We ran r²SCAN+rVV10 on Na2Zn2(C2O4)3·2H2O (P21/c) and found that its abs(CQ) for Zn is 14.2 MHz and its position of the highest-frequency peak in the zinc NQR spectrum is 4.20 MHz.
When orthorhombic In2RuLa5 (Pbam) is calculated with DFT-r2SCAN, the atomic volume is 32.1 A^3/atom.
We ran DFT-r2SCAN on cubic Al5Sc3O12 (Ia-3d) and found that its abs(CQ) for O is 0.684 MHz and its position of the highest-frequency peak in the oxygen NQR spectrum is 0.195 MHz.
When rhombohedral ZnAg6Mg8 (R-3) is calculated with DFT-r2SCAN, the EFG tensor eigenvalue Vzz for Ag is -3.25 ×10²¹ V/m², the ηQ(Ag) is 0.32, the EFG tensor eigenvalue Vzz for Zn is 6.16 ×10²¹ V/m², the ηQ(Zn) is 0.00, the abs(CQ) for Zn is 18.2 MHz and the position of the highest-frequency peak in the zinc NQR spectrum is 5.45 MHz.
We ran DFT-r2SCAN on tetragonal ZnIr4V3 (P4/mmm) and found that its atomic volume is 13.8 A^3/atom.
When tetragonal AmFrCl3 (I4/mcm) is calculated with r²SCAN+rVV10 shifted to the HSE06 gap, the index of refraction at 589 nm for light polarized perpendicular to the c-axis is 1.97 and the index of refraction along c at a wavelength of 589 nm is 2.00.
We ran DFT-r2SCAN on tetragonal PtRh8 (I4/mmm) and found that its Im ε_inter at ħω = 3 eV is 16 and its Im ε_inter at ħω = 5 eV is 4.0.
We ran DFT-r2SCAN on monoclinic Ga2Pt4Ca3 (C2/m) and found that its shear modulus μ is 32.5 GPa, its elastic modulus (E) is 86.9 GPa, its transverse contraction ratio is 0.34, its ρ_calc is 9.16 g/cc, its bulk modulus under hydrostatic loading is 85.0 GPa and its Ranganathan–Ostoja-Starzewski anisotropy index is 0.60.
We ran DFT-r2SCAN on tetragonal Al3AuPd4La2 (P-4m2) and found that its Im ε_inter at ħω = 0.5 eV is 122, its Im ε_inter at ħω = 0.75 eV is 53, its Im ε_inter at ħω = 1 eV is 32, its Im ε_inter at ħω = 1.25 eV is 22, its Im ε_inter at ħω = 1.5 eV is 16 and its Im ε_inter at ħω = 2 eV is 11.
When Hf2TaAg (P4/mmm) is calculated with DFT-r2SCAN, the real part of the dielectric function at 633 nm is -8.2 and the imaginary relative permittivity (2nk) at 633 nm is 30.
We ran r²SCAN+U on cubic PuMnF6 (Fm-3m) and found that its manganese 3d occupation number per atom is 5.1, its occupied Mn 3d band centre relative to the VBM is -1.89 eV, its plutonium 6d occupation number per atom is 1.1, its occupied Pu 6d band centre relative to the VBM is -4.85 eV, its plutonium 5f occupation number per atom is 4.7 and its occupied Pu 5f band centre relative to the VBM is -2.05 eV.
We ran DFT-r2SCAN on tetragonal Ag2La5Sb (I4/mcm) and found that its Drude plasma frequency is 2.08 eV, its root-mean-square Fermi velocity is 2.24 ×10⁵ m/s, its electrical resistivity times electron MFP is 27.9 ×10⁻¹⁶ Ω m², its smallest principal plasma frequency is 2.04 eV, its maximum Drude plasma frequency is 2.10 eV and its best-axis ρλ is 27.6 ×10⁻¹⁶ Ω m².
When TiPt9Cu2 (P4/mmm) is calculated with DFT-r2SCAN, the density of states at the Fermi level with spin-orbit coupling is 0.99 per eV per atom and the cohesive energy Ec including the spin-orbit interaction is 5.29 eV/atom.
When monoclinic In8Ni3La3 (C2/m) is calculated with DFT-r2SCAN, the resistivity–mean free path product along the worst axis is 44.9 ×10⁻¹⁶ Ω m².
When TiPtP (P-62m) is calculated with DFT-r2SCAN, the total magnetic moment per atom is 0.06 μ_B/atom.
When C11H15NO2 (P21) is calculated with r²SCAN+rVV10, the carbon 2p occupation number per atom is 2.8, the occupied C 2p band centre relative to the VBM is -4.60 eV, the hydrogen 1s occupation number per atom is 0.7, the occupied H 1s band centre relative to the VBM is -5.31 eV, the oxygen 2p occupation number per atom is 4.8 and the occupied O 2p band centre relative to the VBM is -3.46 eV.